gas-phase dissociative ionization e⁻ + TiCl3(OMe) → TiCl3 + OCH3⁺ (rearranged) + 2 e⁻ by ωB97M-V//ωB97X-D3(BJ) (remark: not checked against measurements; unsure, as CCSD(T) disagrees) → thermochemical threshold energy at 0 K 10.99 eV
gas-phase dissociative ionization e⁻ + AlMe(tBu) → Al(tBu)⁺ + CH3 + 2 e⁻ by B2GP-PLYP-D3(BJ)//ωB97X-D3(BJ) (remark: not checked against measurements) → thermochemical threshold energy at 0 K 8.79 eV
the gas-phase dissociative electron attachment e⁻ + Ru(allyl)Br(CO) → Ru(allyl)(CO)⁻ + Br by B2GP-PLYP-D3(BJ)//ωB97X-D3(BJ) (remark: not checked against measurements; a ground state's spin is unsure) → thermochemical threshold energy at 0 K 2.22 eV
gas-phase ion-pair formation e⁻ + Co(CO)(NO)(OH2) → Co(NO)(OH2)⁻ (as loosely held pieces) + CO⁺ + e⁻ by r²SCAN-D4//ωB97X-D3(BJ) (remark: not checked against measurements) → thermochemical threshold energy at 0 K 15.37 eV
the gas-phase dissociative ionization e⁻ + SnH2Ph → SnHPh⁺ + H + 2 e⁻ by PBE0-D3(BJ)//ωB97X-D3(BJ) (remark: not checked against measurements) → thermochemical threshold energy at 0 K 9.64 eV
the gas-phase dissociative electron attachment e⁻ + Se(OH)(OMe) → Se(OMe)⁻ + OH by PBE0-D3(BJ)//ωB97X-D3(BJ) (remark: not checked against measurements) → thermochemical threshold energy at 0 K 1.03 eV
gas-phase dissociative ionization e⁻ + SiH3Ph → SiH3⁺ + Ph + 2 e⁻ by CCSD(T)//ωB97X-D3(BJ) (remark: not checked against measurements) → thermochemical threshold energy at 0 K 12.26 eV
electron-induced heterolytic cleavage GeF₃(NH₂) → GeF₂(NH₂)⁺ + F⁻ in the gas phase by r²SCAN-D4//ωB97X-D3(BJ) (remark: not checked against measurements) → thermochemical threshold energy at 0 K 10.55 eV
gas-phase dissociative ionization e⁻ + RhCp(C2H4)(CO) → Rh(C2H4)(CO) + Cp⁺ + 2 e⁻ by PBE0-D3(BJ)//ωB97X-D3(BJ) (remark: not checked against measurements) → thermochemical threshold energy at 0 K 11.75 eV
the gas-phase dissociative electron attachment e⁻ + CF3CHFCHF2 → CHF2CHCF3 + F⁻, parent molecule: 1,1,1,2,3,3-hexafluoropropane by B2GP-PLYP-D3(BJ)//ωB97X-D3(BJ) (remark: not checked against measurements) → thermochemical threshold energy at 0 K 1.23 eV
gas-phase DEA reaction AlF₂Br + e⁻ → AlFBr⁻ + F by r²SCAN-D4//ωB97X-D3(BJ) (remark: not checked against measurements) → thermochemical threshold energy at 0 K 4.38 eV
gas-phase DEA reaction MoOCl₄ + e⁻ → MoCl₄⁻ + O by PBE0-D3(BJ)//ωB97X-D3(BJ) (remark: not checked against measurements) → thermochemical threshold energy at 0 K 1.75 eV
gas-phase dissociative electron attachment e⁻ + InH(NEt2) → In(NEt2)⁻ + H by CCSD(T)//ωB97X-D3(BJ) (remark: not checked against measurements) → thermochemical threshold energy at 0 K 0.89 eV
electron-attachment-induced cleavage of vapor-phase MgHCl into neutral MgCl and the atomic hydrogen anion by B2GP-PLYP-D3(BJ)//ωB97X-D3(BJ) (remark: not checked against measurements) → thermochemical threshold energy at 0 K 2.31 eV
dissociative ionization of gas-phase AsF₂Cl by electron impact to give AsF₂⁺ + Cl + 2e⁻ by r²SCAN-D4//ωB97X-D3(BJ) (remark: not checked against measurements) → thermochemical threshold energy at 0 K 12.68 eV
the gas-phase dissociative electron attachment e⁻ + GeH2(NMe2)2 → GeH2(NMe2)⁻ + NMe2 by r²SCAN-D4//ωB97X-D3(BJ) (remark: not checked against measurements) → thermochemical threshold energy at 0 K 1.21 eV